First-principles data

When a Si atom (bonded to 1 O at 1.61 Å, 2 N at 1.72 to 1.87 Å and 1 C at 1.86 Å; 2.0 Å from the defect's centre; 0.7 Å into the 4H-SiC from the interface) at interstitial H (charge +1; 1.9 Å into the 4H-SiC from the interface) in a stack of model of the nitrided SiO₂–4H-SiC(112̄0) interface is calculated with PBEsol ΔSCF on HSE06 geometries (remark: atoms' shifts narrowly missed their lab check; one small model of the interface; the frozen core made Si's shifts 12% too large in test molecules), the Si 2p chemical shift relative to the same atom in the absence of the defect is 1.05 eV, the initial-state Si 2p binding energy shift relative to the same atom in the defect-free structure is 1.09 eV and the final-state term of ΔE_B(Si 2p) relative to the same atom in the defect-free model is -0.04 eV.
We ran PBEsol on the band of the antisymmetric N-C stretch of CH3 bonded to N (one mode per cell) at the reacting site after the step SiMe3(NMe2) → SiMe3* + NMe2* on uncovered InP(110) (supercell cross-section 1.5 nm²) (remark: the product may have lower forms) and found that its mean bond length ⟨r⟩ of the stretching bonds is 1.440 Å.
We ran harmonic transition-state theory on r2SCAN+rVV10//rev-vdW-DF2 on the reaction Al(CH3)3* → Al(CH3)2* + CH3* on Al-terminated γ-TiAl(110) precovered with 4.4 N(CH3)2 per nm² (cell cross-section 1.37 nm^2) (remark: the same calculation in rev-vdW-DF2 missed its lab check on clean surfaces' barriers; the saddle has no imaginary mode on a rigid slab; the layer rearranges into a higher form than its reference, and a lower one may exist; the slab's lower magnetic state isn't used) and found that its log10 of the unblocked reaction probability per gas-surface encounter at 300 °C (no blocking by the layer) is -14.8.
We ran LAK on r2SCAN geometries on an O atom (bonded to 2 In and 2 Ga at 2.00 to 2.30 Å) in amorphous mixed oxide of indium, gallium and zinc in the atomic proportions 1:2:1 (non-defective cell, melt-quench realization 8) (remark: such values missed their lab check; a learned potential made the glass) and found that its nuclear quadrupole coupling constant C_Q of ¹⁷O is 2.54 MHz.
We ran r2SCAN-D4//ωB97X-D3(BJ) on the homogeneous gas reaction in which Ni(PF₃)₃ oxidatively adds CH₃CH₂I to afford Ni(C₂H₅)I(PF₃)₃ (remark: the same calculation in ωB97M-V missed its lab check on transition metals' reaction enthalpies; the path may end in a higher isomer of the product) and found that its enthalpy of reaction at 298 K is -74.8 kJ/mol.
We ran HSE06 on Mn at the Si position in zircon-type HfSiO₄ (remark: this method missed its lab check) and found that its lowest charge state that is stable is -2 e.
When gaseous Si2Cl6 (name: hexachlorodisilane (HCDS)) is calculated with G0W0@ωB97X-D3(BJ)//ωB97X-D3(BJ) (remark: not checked against measurements), the E_B of occupied level 11 (numbered from the HOMO, degenerate levels grouped) is 25.7 eV and the E_B of occupied level 12 (numbered from the HOMO, degenerate levels grouped) is 26.7 eV.
We ran binary-encounter-Bethe (BEB) theory on G0W0 levels//ωB97X-D3(BJ) on gaseous Zn(NH2)2 (name: diamidozinc) (remark: not checked against measurements) and found that its Maxwell-averaged electron ionisation rate coefficient ⟨σv⟩ at T_e = 2 eV is 3.1e-16 m³/s, its Maxwell-averaged electron ionisation rate coefficient ⟨σv⟩ at T_e = 3 eV is 2.1e-15 m³/s, its Maxwell-averaged electron ionisation rate coefficient ⟨σv⟩ at T_e = 5 eV is 1.2e-14 m³/s and its Maxwell-averaged electron ionisation rate coefficient ⟨σv⟩ at T_e = 10 eV is 5.8e-14 m³/s.
We ran LAK on r2SCAN geometries on an O atom (bonded to 3 Ga; 2.95 Å from the defect) at an O vacancy holding one H (charge -1; as H on metal; the missing O was bonded to 2 Ga and 1 Zn; nearest metals Ga at 1.8 Å, Ga at 1.9 Å, Ga at 3.1 Å, Ga at 3.1 Å and Zn at 3.3 Å) in amorphous Ga-Zn-O with Ga:Zn = 2:1 (remark: such values missed their lab check; a learned potential made the glass; metals trap two of the electrons) and found that its nuclear quadrupole coupling constant C_Q of ¹⁷O is 4.30 MHz.
When the reaction O3* → O2* + O* on Ru(10-15) precovered with 1.2 dmpd per nm² (1.69 nm² cell, dmpd: 2,4-dimethylpentadienyl) is calculated with optB88-vdW//rev-vdW-DF2 (remark: not checked against measurements; an adsorbed state may be short-lived; it may split as it lands), the reaction energy E_rxn, non-interacting separate adsorbates is -3.37 eV.
When RuO4 adsorbed on Ru/Si-terminated CsCl-type RuSi(110) precovered with 12.3 H per nm² (0.97 nm² cell) is calculated with rev-vdW-DF2 (remark: the surface itself rearranges; the layer rearranges into a higher form than its reference, and a lower one may exist; an adsorbed state may be short-lived), the Bader net charge Q_ads is -3.88 e, the adsorbate-induced work function change is 0.30 eV and the highest harmonic wavenumber of the adsorbate is 629 cm⁻¹.
When W on Hf's site next to a vacancy of O in monoclinic HfO2 [P21/c] (on the O site with 3 Hf neighbours at a mean 2.08 Å, net spin 2 μB at charge 0 and 3 μB at charge -1, in a metastable form at charge 0) is calculated with r²SCAN, the offset ΔQ of the potential energy curve minima for charge states 0 and -1 is 2.14 amu^½ Å and the largest single-atom relaxation between charge states 0 and -1 is 0.15 Å.